With PBEsol, we obtain for orthorhombic ordered Sn0.25Si0.75(100) (space group Pmn2_1) (8.1-Å-thick slab passivated with hydrogen) an IP of 4.7 eV.
With r2SCAN, we obtain for orthorhombic Ti2LaNaO6 (space group Cmmm) a formation energy from the elements of -3.3 eV atom⁻¹.
Calculations on a neutral Sn vacancy (next to 2 S and 4 Se) in a sheet of SnSSe (27-atom cell) with HSE06 (remark: doubtful) yield an E_vac − E_CBM of 4.9 eV.
With r2SCAN, we obtain for a (001) film of HfO2 (~10 Å thick, outermost O replaced by S) an E_vac − E_CBM of 4.0 eV.
Calculations on cubic AlSb(110) (space group F-43m) (d_slab = 4.4 Å) with MACE-MPA-0 (machine-learned potential) yield a surface energy σ of 0.5 J/m².
Calculations on cubic SnTe with r2SCAN yield an a of 6.370 angstrom, a volumetric mass density of 6.329 g cm⁻³, a ⟨dNN⟩ of 3.185 angstrom and an average bond length from Te to its 6 closest atoms of 3.185 angstrom. As measured, it has a = 6.304 Å (NaCl structure) and a density of 6.445 g/cm³ (β, cubic).
Calculations on alpha-MoB2(10-11) (d_slab = 4.1 Å) with r2SCAN yield a WF of 4.9 eV.
Calculations on monoclinic Ni3Pt2 (space group C2/m) with LDA yield a density of states within about 0.4 eV of the Fermi energy of 1.530 states/eV per atom, an electron spin polarization in an energy window around EF of -39.34 % and a largest single-site spin moment (m_max) of 0.670 μB.